DFT results

bare cubic TaN(100), distorted versus amorphous SiO2 with 4.1 OH per nm², initial uptake of methoxo(methyl)bis(methylcyclopentadienyl)hafnium with no inhibitor, precursor at 10 Pa | transition-state theory on optB88-vdW//r2SCAN+rVV10 (no better than guessing on published processes) (remark: r2SCAN+rVV10 missed its lab check on sticking probabilities; first steps on ideal surfaces, not a film's selectivity; one patch of a glass that a learned potential made; the reference surface relaxed to a lower form; the slab has a lower form; this approach missed its lab check on selectivity; uptake on TaN(100) may be too high) | log10 of the uptake rate on TaN(100) over that on SiO2 (150 °C): 0.0 | log10 of the uptake rate on TaN(100) over that on SiO2 (250 °C): 0.0